First-principles data

magnesium germanium arsenide (100)/zinc germanium arsenide (100) junction, coincidence cell 2 by r2SCAN+rVV10 with HSE06 band edges (remark: not checked against measurements) → band offset VBM(MgGeAs2) − VBM(ZnGeAs2) -0.41 eV, band offset CBM(MgGeAs2) − CBM(ZnGeAs2) 0.08 eV
zinc germanium arsenide (110)/InGaP2 (100) [zincblende (110)] junction by r2SCAN+rVV10 (remark: not checked against measurements) → band offset VBM(ZnGeAs2) − VBM(InGaP2) 0.43 eV, band offset CBM(ZnGeAs2) − CBM(InGaP2) -0.36 eV